Calculated properties

formula & case & functional & remark & result \\
\hline
gas-phase reaction Ru(chd)(CO)2 + Si(OH)2(OSiH3)2 → RuH(OSi(OH)(OSiH3)2)(chd)(CO)2 & second reactant: a molecular model of a geminal silanol; surface modeled: silica; chd: 1,3-cyclohexadiene & r2SCAN-D4//ωB97X-D3(BJ) & not checked against measurements & activation enthalpy at 298 K (from separated reactants, singlet path) 56.5 kJ/mol \\
gas-phase reaction CoCp(CO) + cyclo[NHSiH2NHSiH2] → CoH(cyclo[NSiH2NHSiH2])Cp(CO) & second reactant: a molecular model of a silazane ring of two Si; surface modeled: silicon nitride & PW6B95-D3(BJ)//ωB97X-D3(BJ) & not checked against measurements; a structure keeps a stray imaginary mode & activation enthalpy at 298 K (from separated reactants, singlet path) 85.8 kJ/mol \\
gas-phase H$_{2}$O activation by CuCl through oxidative addition to yield CuH(OH)Cl & - & ωB97M-V//ωB97X-D3(BJ) & this method missed its lab check on activation energies & activation enthalpy at 298 K (from separated reactants, triplet path) 293.4 kJ/mol \\
gas-phase reaction Al(CH3CH(CH2)CH3)2(Me-amd) → Al(CH3NC(CH2)NCH3)(CH3CH(CH2)CH3) + CH3CH(CH3)CH3 & Me-amd: N,N'-dimethylacetamidinate & ωB97M(2)//PBE0-D3(BJ) & the same calculation in ωB97M-V missed its lab check on main-group barriers & activation enthalpy at 298 K (one step) 250.8 kJ/mol \\
gas-phase reaction Si(OtBu)4 + NH3 → Si(NH2)(OtBu)3 + tBuOH & - & PBE0-D3(BJ) & not checked against measurements; the barrier from the reactants' complex may be much higher & activation enthalpy at 298 K (one step, from separated reactants) 154.2 kJ/mol; activation entropy at 298 K and 1 bar (one step, from separated reactants) -158 J/(mol K) \\
gas-phase oxidative addition Ir(EtCp) + H2O → IrH(EtCp)(OH) & - & PW6B95-D3(BJ)//ωB97X-D3(BJ) & the same calculation in ωB97M-V missed its lab check on activation energies; strong spin-orbit coupling is left out & activation enthalpy at 298 K (from separated reactants, triplet path) -32.5 kJ/mol \\
the gas-phase reaction Si(OH)(OtBu)3 → Si(OH)2(OtBu)2 + Me2C=CH2 & - & PBE0-D3(BJ) & not checked against measurements & activation enthalpy at 298 K (one step) 223.7 kJ/mol; activation entropy at 298 K and 1 bar (one step) 12 J/(mol K) \\
the gas-phase reaction Al(CH3CH(CH2)CH3)2(iPr-amd) → AlH(CH3CH(CH2)CH3)(iPr-amd) + CH3C(CH2)CH3 & iPr-amd: N,N'-diisopropylacetamidinate & optB88-vdW//PBE0-D3(BJ) & the same calculation in ωB97M-V missed its lab check on main-group barriers & activation enthalpy at 298 K (one step) 166.1 kJ/mol \\
the gas-phase oxidative addition Ir(CH2CHCH2)(CO)2 + HCl → IrH(CH2CHCH2)Cl(CO)2 & - & PW6B95-D3(BJ)//ωB97X-D3(BJ) & the same calculation in ωB97M-V missed its lab check on activation energies & activation enthalpy at 298 K (from separated reactants, singlet path) 40.9 kJ/mol \\
gas-phase reaction ScMe3 + H2O → ScMe2(OH) + CH4 & - & ωB97M-V//PBE0-D3(BJ) & not checked against measurements; the reactants first form a complex; the barrier from the reactants' complex may be much higher & activation enthalpy at 298 K (one step, from separated reactants) -90.4 kJ/mol; Gibbs energy of activation at 298 K and 1 bar (one step, from separated reactants) -44 kJ/mol; Gibbs energy of activation at 500 K and 1 bar (one step, from separated reactants) -12 kJ/mol; Gibbs energy of activation at 700 K and 1 bar (one step, from separated reactants) 19 kJ/mol \\
oxidative addition reaction Rh(Me-amd)(CO)$_{2}$(g) + NH$_{3}$(g) → RhH(Me-amd)(NH$_{2}$)(CO)$_{2}$(g) & Me-amd: N,N'-dimethylacetamidinate & PBE0-D3(BJ)//ωB97X-D3(BJ) & the same calculation in ωB97M-V missed its lab check on activation energies & activation enthalpy at 298 K (from separated reactants, singlet path) 171.5 kJ/mol \\
the gas-phase oxygen transfer Ru(tmm)(CO)2 + N2O → RuO(tmm)(CO)2 + N2 & tmm: trimethylenemethane & r2SCAN-D4//ωB97X-D3(BJ) & the same calculation in ωB97M-V missed its lab check on activation energies & activation enthalpy at 298 K (from separated reactants, triplet path) 160.1 kJ/mol \\